Calculated properties

Calculations on SnSi5C2Ge4 in Cm with DFT (PBEsol) (remark: doubtful: it includes the strain energy of another functional's geometry) yield an E_f of 0.24 eV per atom.
Calculations on CuCd2GaS4 in Cm with MACE-MPA-0 (machine-learned potential) yield an E_f of -0.56 eV per atom.
Calculations on MgLaLuS4 in I4mm with vdW-DF-C09 (remark: doubtful: it includes the strain energy of another functional's geometry) yield an E_f of -1.94 eV per atom.
Calculations on ZrPbSi2Ge4 in Pm with SevenNet-l3i5 (machine-learned potential) (remark: doubtful: it relaxed to a cell whose proportions differ from the given one's by over 8%) yield an E_f of 0.04 eV per atom.
With optB88-vdW, we obtain for GeSi4C in P3m1 an E_f of 0.36 eV per atom.
With r2SCAN meta-GGA, we obtain for Au2CuIn in P3m1 (remark: doubtful: it includes the strain energy of another functional's geometry) an E_f of 0.07 eV per atom.
Calculations on BiIn2SbTe6 in R3m with SevenNet-0+D3(BJ) (machine-learned potential) yield an E_f of -0.25 eV per atom.
With DFT (PBEsol), we obtain for ordered AlP0.75As0.25 in R3m an E_f of -0.53 eV per atom.
With SevenNet-0 (machine-learned potential), we obtain for AuCu5Cl6 in P3m1 an E_f of -0.37 eV per atom.
With MACE-MPA-0 (machine-learned potential), we obtain for ScHf2Nb in Pmm2 an E_f of 0.08 eV per atom.
Calculations on TaNbN in P3m1 with MACE-MPA-0 (machine-learned potential) yield an E_f of -0.86 eV per atom.
Calculations on TiNbSi4 in I4/mmm with DFT (PBEsol) yield an E_f of -0.18 eV per atom.